Simulation summary

crystal  symmetry  theory  result
Ba2SrSeO6  Fm-3m  r2SCAN shifted to the HSE06 gap  n(0) 1.91; clamped-ion dielectric permittivity ε(∞) 3.63; n(589 nm) 1.93; constringence 48; direct absorption onset at α = 1 μm⁻¹ 5.37 eV; theoretical absorption onset energy minus bandgap 0.80 eV
BaIn2ThTe4  P2/m  r2SCAN+rVV10 shifted to the HSE06 gap  n(0) 3.17; clamped-ion dielectric permittivity ε(∞) 10.1; n(589 nm) 3.79; long-wavelength Δn 0.305; birefringence Δn at 589 nm 0.171; direct absorption onset at α = 1 μm⁻¹ 1.31 eV
C8H20Br4N2Pb  P21/c  r2SCAN+rVV10 shifted to the HSE06 gap  n(0) 1.85; clamped-ion dielectric permittivity ε(∞) 3.41; n(589 nm) 1.91; long-wavelength Δn 0.050; birefringence Δn at 589 nm 0.074; constringence 15
K3ZnB5O10  P21/c  r2SCAN shifted to the HSE06 gap  n(0) 1.54; clamped-ion dielectric permittivity ε(∞) 2.36; n(589 nm) 1.55; long-wavelength Δn 0.014; birefringence Δn at 589 nm 0.014; constringence 72
CaNiPd3O8  R-3m  r2SCAN+U shifted to the HSE06 gap  n(0) 2.38; clamped-ion dielectric permittivity ε(∞) 5.67; n(589 nm) 2.54; long-wavelength Δn 0.375; birefringence Δn at 589 nm 0.447; constringence 11
RbWOBr4  C2/m  r2SCAN+U+rVV10 shifted to the HSE06 gap  n(0) 2.32; clamped-ion dielectric permittivity ε(∞) 5.36; n(589 nm) 2.61; long-wavelength Δn 0.089; birefringence Δn at 589 nm 1.024; direct absorption onset at α = 1 μm⁻¹ 1.54 eV
K2ZnSbH  P21/m  r2SCAN+rVV10 shifted to the HSE06 gap  n(0) 2.44; clamped-ion dielectric permittivity ε(∞) 5.93; n(589 nm) 2.97; long-wavelength Δn 0.521; birefringence Δn at 589 nm 1.022; direct absorption onset at α = 1 μm⁻¹ 2.42 eV
Ag2HgSnTe2S2  C2  r2SCAN+rVV10 shifted to the HSE06 gap  n(0) 3.16; clamped-ion dielectric permittivity ε(∞) 9.98; n(589 nm) 3.26; long-wavelength Δn 0.179; birefringence Δn at 589 nm 0.792; direct absorption onset at α = 1 μm⁻¹ 0.67 eV